Simulation summary

With PBEsol, we obtain for monoclinic ordered Ge2Sn0.5Si0.5N4 (space group #6) an energy of mixing from Ge2SiN4 and Ge2SnN4 in the P21/m structure of 38.21 meV/atom.